DFT results

compound & space group & case & theory & remark & result \\
\hline
TaRbBr$_{3}$ & #194 & - & PBEsol & doubtful: a missing or small moment may come from starting with too little spin, or none & density of states within about 0.2 eV of the Fermi energy 0.081 states/eV per atom \\
Ti$_{3}$As & #223 & - & r²SCAN & - & density of states within about 0.2 eV of the Fermi energy 1.432 states/eV per atom \\
SnIn$_{2}$MnO$_{6}$ & #146 & (10$\bar{1}$0) in-plane biaxial strain of -1.5% & r2SCAN-L & - & density of states within about 0.2 eV of the Fermi energy 0.176 states/eV per atom; spin polarisation in the vicinity of the Fermi level 96.62 %; largest single-site spin moment (m$_{max}$) 4.488 μ_B \\
Ag$_{3}$Ta & #225 & - & r2SCAN+SOC & - & density of states within about 0.2 eV of the Fermi energy 0.435 states/eV per atom; mean Fermi velocity ⟨v$_{F}$⟩ 4.273 10⁵ m/s \\